{"compound": "gaseous CHFI", "system": "name: fluoroiodomethyl radical", "method": "CCSD(T)//ωB97X-D3(BJ)", "remark": "not checked against measurements", "vertical ionization potential [eV]": 8.54, "vertical electron affinity EA_v [eV]": 0.43, "adiabatic electron affinity [eV]": 1.58, "E(neutral) − E(anion) at the anion's equilibrium geometry [eV]": 2.64}
{"compound": "bare Cu(111) following oxygen adsorption, 4.6 × 10¹⁴ cm⁻² O added", "system": "reaction H2O(g) → O(surface) + H2(g), 0.66 nm² cell", "method": "r2SCAN+rVV10", "remark": "this method missed its lab check", "mean energy of reaction for building up this coverage from zero [eV]": 0.59}
{"compound": "pristine (100) surface of TiN", "system": "bis(tert-butylimido)bis(dimethylamido)molybdenum adsorbed on a full inhibitor layer of aniline (bound by aniline → C6H6N* + ½ H2; 4.5 per nm²), 1.78 nm² cell", "method": "transition-state theory on r2SCAN+rVV10", "remark": "not checked against measurements; its electronic state is in doubt; with estimated vibrations", "log10 of the rate coefficient for molecular desorption in s⁻¹ at 150 °C": 12.5}
{"compound": "titanium aluminide", "space_group": "No. 123", "system": "C(i), most stable site, C next to 2 Al and 4 Ti, C taken from diamond", "method": "PBEsol on rescaled r2SCAN geometries", "remark": "not checked against measurements; run without spin, though r2SCAN would give the crystal moments", "solution energy E_sol excluding zero-point energy [eV]": -0.76}
{"compound": "isolated neutral Rb–Os atom pair", "system": "lowest electronic state found, head-on collision, by centre-of-mass energy", "method": "scalar-relativistic LDA", "remark": "not checked against measurements; lacks spin-orbit coupling, which matters here", "apsis of the collision at 1 eV [Å]": 1.960, "apsis of the collision at 3 eV [Å]": 1.834, "apsis of the collision at 10 eV [Å]": 1.645, "apsis of the collision at 30 eV [Å]": 1.433, "apsis of the collision at 100 eV [Å]": 1.173}
{"compound": "SiF2(ads) → SiF(ads) + F(ads) on Mo(110) at an O precoverage of 10.7 nm⁻²", "system": "1.12 nm² cell", "method": "harmonic transition-state theory on optB88-vdW//rev-vdW-DF2", "remark": "the same calculation in rev-vdW-DF2 missed its lab check on clean surfaces' barriers; the layer has a lower arrangement that the search missed; the layer rearranges into a higher form than its reference, and a lower one may exist; any barrier to entering the layer is left out", "decadic logarithm of the reactive sticking coefficient at 300 °C in the absence of blocking by the layer": 0.0}
{"compound": "SiH3(NMe2) adsorbed on AlN(0001), with NH2 on three in four of the top Al atoms and NH3 on the rest", "system": "coverage 1.00 per nm², intact", "method": "RPBE-D3//r2SCAN+rVV10", "remark": "not checked against measurements; the slab has an unscreened polarization field", "energy of adsorption, negative when adsorption is favorable [eV]": -0.51}
{"compound": "gas-phase dissociation MoCl(NCMe) → MoCl + MeCN", "system": "NCMe: acetonitrile", "method": "CCSD(T)//ωB97X-D3(BJ)", "remark": "not checked against measurements; a ground state's spin is unsure", "bond dissociation energy D_0 [eV]": 1.42}
{"compound": "isolated neutral Rh–Cs atom pair", "system": "lowest electronic state found, spin-unrestricted", "method": "scalar-relativistic Hartree-Fock", "remark": "unlike r2SCAN's", "net number of unpaired electrons at 0.5 Å": 2, "net number of unpaired electrons at 0.6 Å": 4, "net number of unpaired electrons at 0.7 Å": 2, "net number of unpaired electrons at 0.9 Å": 2, "net number of unpaired electrons at 2.2 Å": 2}
{"compound": "the gas-phase dissociation GeCl3(NEtMe)⁻ → GeCl3 + NEtMe⁻", "method": "ωB97M-V//ωB97X-D3(BJ)", "remark": "not checked against measurements", "energy of dissociation at 0 K [eV]": 3.85}
{"compound": "hydroxylated wurtzite ZnO(0001) (5.6 bridging OH per nm²) with adsorbed H2S", "system": "coverage 0.92 per nm², reacted: split into SH (on Zn) and H (on O), 1 S-H bond opened", "method": "HSE06-D3//r2SCAN+rVV10", "remark": "not checked against measurements; the slab has an unscreened polarization field; other products may be lower", "reactive adsorption energy E_ads vs. gas-phase adsorbate (more negative = stronger binding) [eV]": -2.13}
{"compound": "rs-GaN with 4.17 cation% Ca and 2.08 cation% Nb", "system": "stress-free, one quasi-random Ga45Ca2NbN48 cell", "method": "LDA", "remark": "not checked against measurements", "lattice parameter a [Å]": 4.218}
{"compound": "low-density a-InGaZnO4 (ρ = 4.75 g/cm³)", "system": "Ga atom (neighbours O at 1.82, 1.82 and 1.91 Å; H at 1.58 Å; nearest metal Zn at 2.96 Å; 1.58 Å from the defect) at an O vacancy holding one H (charge +1; as H on metal; the missing O was bonded to 1 In, 2 Ga and 1 Zn; nearest metals Ga at 1.9 Å, Ga at 2.2 Å, In at 2.3 Å, Zn at 2.5 Å and Ga at 3.0 Å)", "method": "r2SCAN", "remark": "such values missed their lab check; a learned potential made the glass", "⁷¹Ga NMR quadrupolar coupling parameter C_Q [MHz]": 17.2, "quadrupolar asymmetry": 0.58}
{"compound": "the gas-phase dissociative electron attachment e⁻ + La(iPrCp) → La⁻ + iPrCp", "method": "r2SCAN-D4//ωB97X-D3(BJ)", "remark": "not checked against measurements; a ground state's spin is unsure; an atom's spin-orbit lowering may be too small", "thermochemical reaction threshold ΔE(0 K) [eV]": 3.49}
{"compound": "Si(110) with a single hydrogen atom chemisorbed on each first-layer silicon atom", "system": "etch step (*Si)(*SiH)2SiH + HCl(g) → (*Si)(*SiH)SiHCl + *SiH2 (HCl breaking the Si-Si chain bond), 1.25 nm² cell", "method": "RPBE//r2SCAN+rVV10", "remark": "not checked against measurements", "adsorption energy E_ads before reaction (negative = exothermic) [eV]": 0.04, "ΔE (separated reactants → product) [eV]": 0.71}
{"compound": "(1 1 -2 11)[1-100] STGB in hcp Ru", "method": "r2SCAN", "closest Ru-Ru approach [Å]": 2.42}
{"compound": "shorted thin-film capacitor of wurtzite-structured Al0.67Sc0.33N(0001) with Si-terminated NiSi2(111) as top and bottom electrodes", "system": "8 cation planes thick, ordered alloy with zigzag chains of the rarer cation, fluorite-type NiSi2 strained to fit the film, abrupt single-domain model, polarized from bottom to top, with one N moved from the film's outermost layer into the electrode at the bottom interface, one per 83 Å², neutral cell, planes counted from the interface that the polarization points away from", "method": "r2SCAN+rVV10", "remark": "not checked against measurements; an electrode reconstructed; the defect is spread over several sites", "DOS(EF) of cation plane 1 [per eV per cation]": 0.034, "DOS(EF) of cation plane 2 [per eV per cation]": 0.0028, "DOS(EF) of cation plane 3 [per eV per cation]": 0.00032, "DOS(EF) of cation plane 4 [per eV per cation]": 4.5e-05, "DOS(EF) of cation plane 5 [per eV per cation]": 8e-05, "DOS(EF) of cation plane 6 [per eV per cation]": 0.00037}
{"compound": "Sc-O bond breaking by H3PO4(aq) in Sc2O3 modeled as a Sc(OH)F(H2O)-OSc(OH)2(H2O) cluster", "system": "3 further explicit waters, etchant at 1 mol/L, a path on which the metal first binds the new group", "method": "ωB97M-V/C-PCM//B3LYP-D4", "remark": "this method missed its lab check; rough, as its top isn't a saddle; the metal has fewer neighbors than in many solids, so may react far more easily than its film; the metal may hold too few waters; ωB97M-V's barriers on metals are below measured ones; forms with a further bridge, which can be much lower, were left out", "overall free-energy barrier ΔG‡ (25 °C, largest climb from the reactants or any earlier minimum) [kJ/mol]": 48.0, "base-10 logarithm of the per-bond Eyring rate in s⁻¹ at 25 °C and an etchant concentration of 1 mol L⁻¹": 4.4}
{"compound": "gas-phase negative ion formation via e⁻ + SiH2(NCO) → SiH(NCO) + H⁻", "method": "CCSD(T)//ωB97X-D3(BJ)", "remark": "not checked against measurements", "thermochemical reaction threshold ΔE(0 K) [eV]": 1.79}
{"compound": "gas-phase dissociation MoCl2(PMe3)2⁺ → MoCl2(PMe3)⁺ + PMe3", "method": "ωB97M-V//ωB97X-D3(BJ)", "remark": "not checked against measurements; a ground state's spin is unsure", "energy of dissociation at 0 K [eV]": 2.37}
{"compound": "180° polarization domain wall on (10-10) in wurtzite-structure GaN", "system": "the zigzag inversion boundary IDB*", "method": "r2SCAN+rVV10", "remark": "not checked against measurements; small changes of the gap are unreliable", "calculated Eg (of a single domain, on the supercell's k-mesh) [eV]": 2.4, "calculated Eg (with the walls, on the supercell's k-mesh) [eV]": 2.4, "valence band edge relative to the single-domain value [eV]": 0.02, "conduction band minimum relative to that of a single domain [eV]": 0.03}
{"compound": "benzotriazole adsorbed on bare monoclinic ZrO2(-111)", "system": "coverage 0.75 per nm², intact", "method": "r2SCAN+rVV10", "energy of adsorption, negative when adsorption is favorable [eV]": -1.71}
{"compound": "e + Pt(OH)2 → OH + Pt(OH)+ + 2e (dissociative ionization, gas phase)", "method": "ωB97M-V//ωB97X-D3(BJ)", "remark": "not checked against measurements; a ground state's spin is unsure", "thermochemical reaction threshold ΔE(0 K) [eV]": 12.56}
{"compound": "zinc-blende silicon carbide", "system": "Pb(C)", "method": "HSE06", "d_min(Pb–Si), q = +3 [Å]": 2.42, "off-centre displacement of the Pb atom at charge +3 [Å]": 0.00, "d_min(Pb–Si), q = +2 [Å]": 2.34, "off-centre displacement of the Pb atom at charge +2 [Å]": 0.06, "d_min(Pb–Si), q = +1 [Å]": 2.32, "off-centre displacement of the Pb atom at charge +1 [Å]": 0.07}
{"compound": "monoclinic β-Ga2O3 (C2/m) with 2.5% of the Ga atoms replaced by Mo (9.5×10²⁰ cm⁻³)", "system": "periodic array of neutral dopants, site beside 6 O, at the undoped r2SCAN lattice, no spin-orbit coupling", "method": "TASK on r2SCAN geometries", "remark": "not checked against measurements", "mean energy of the majority-spin Mo d level in the conduction band (above the valence band edge) [eV]": 6.73, "bottom of the majority-spin Mo d level in the conduction band (above the valence band edge) [eV]": 6.52, "top of the majority-spin Mo d level in the conduction band (above the valence band edge) [eV]": 7.10, "filling of the majority-spin Mo d level in the conduction band [%]": 0.0, "share on Mo of the majority-spin Mo d level in the conduction band [%]": 45}
{"compound": "initially bare NiSi(010), in the setting Pnma, whose b is the shortest axis, after adsorbing 10.6 I per nm²", "system": "reaction HI(g) → I(surface) + 1/2 H2(g), 1.13 nm² cell", "method": "rev-vdW-DF2//r2SCAN+rVV10", "remark": "not checked against measurements; a rebuilt layer, which a real surface needn't reach; the starting surface has a lower form", "mean energy of reaction for building up this coverage from zero [eV]": -1.00}
{"compound": "decomposition of adsorbed Rh(cyclo[C(CHCH3)CHCHCHCH])(1,3-cyclohexadiene) to adsorbed Rh(1,3-cyclohexadiene) and adsorbed cyclo[C(CHCH3)CHCHCHCH] on the (211) surface of rhodium", "system": "chd: 1,3-cyclohexadiene", "method": "rev-vdW-DF2", "remark": "this method puts whole depositions too far uphill", "ΔE_rxn (species adsorbed separately) [eV]": -0.63}
{"compound": "quartz (silica)", "space_group": "No. 154", "system": "(K(i) + C(Si)) complex, charge +1, C1 symmetry, local vibrational mode: the 2nd highest of 4, in a phonon gap", "method": "r2SCAN", "remark": "its lab check passed, but had no case like this; may depend on the cell's size and k-points", "mode frequency (harmonic) [cm⁻¹]": 970, "harmonic LVM frequency (defect carbon as ¹³C instead of ¹²C) [cm⁻¹]": 948}
{"compound": "hydrogenated amorphous silicon carbonitride (a-SiCN:H, 39 at.% H, Si36N22C28H54 cell)", "system": "one H2O molecule, at one cell's bottleneck, centred 2 Å from the nearest atom of the undisturbed glass, closest contact H to H 1.92 Å", "method": "transition-state theory on r2SCAN+rVV10", "remark": "not checked against measurements; the glass is a bond-switching model; for the intact gas, which may also react with the glass; uncertain by an order of magnitude or more; a real film may be far more permeable", "base-10 logarithm of the gas permeability of that cell in mol/(m·s·Pa) at 200 °C in the dilute limit": -13.3, "base-10 logarithm of the gas permeability of that cell in mol/(m·s·Pa) at 400 °C in the dilute limit": -13.6}
{"compound": "the complex stacking fault on (1 1 1) with displacement vector 1/6[1 1 -2] in L12 Al3Sc", "method": "r2SCAN + Landauer transport", "remark": "this method missed its lab check on pure metals' clean boundaries", "AR [fΩ m²]": 0.952, "average probability of electron reflection [%]": 34.1, "G/A (Landauer) [×10¹⁵ S/m²]": 0.3586}
{"compound": "CH2CNH adspecies on the Al termination of RuAl(100)", "method": "detailed balance with unit sticking on optB88-vdW//rev-vdW-DF2", "remark": "the same calculation in rev-vdW-DF2 missed its lab check on binding energies", "log10(k_des/s⁻¹) at 200 °C": -7.7, "log10(k_des/s⁻¹) at 300 °C": -3.2, "log10(k_des/s⁻¹) at 400 °C": 0.0}
{"compound": "gaseous TaCl4(SMe)", "system": "name: tetrachloro(methanethiolato)tantalum", "method": "binary-encounter-Bethe (BEB) theory on Hartree-Fock orbitals with an ωB97M-V threshold", "remark": "not checked against measurements; Hartree-Fock's electronic state may differ from DFT's", "70 eV total electron ionisation (EI) cross-section [Å²]": 21.6, "100 eV total electron ionisation (EI) cross-section [Å²]": 20.9, "200 eV total electron ionisation (EI) cross-section [Å²]": 16.3, "500 eV total electron ionisation (EI) cross-section [Å²]": 9.39, "1000 eV total electron ionisation (EI) cross-section [Å²]": 5.65}